a-B24.1Si11.7Al1.9O62.3 / r²SCAN+rVV10 (remark: a learned potential made the glass) / density ρ: 1.953 g/cm3 / elastic modulus: 28.3 GPa / average number of nearest neighbors per cation: 3.38 / bond length (mean): 1.481 Å / formation energy: -2.69 eV/atom
a-Ta16La7.7Zr6.1Te2.2O68.1 / r²SCAN+rVV10 (remark: a learned potential made the glass) / density ρ: 6.990 g/cm3 / elastic modulus: 93.1 GPa / average number of nearest neighbors per cation: 6.27 / bond length (mean): 2.171 Å / formation energy: -3.22 eV/atom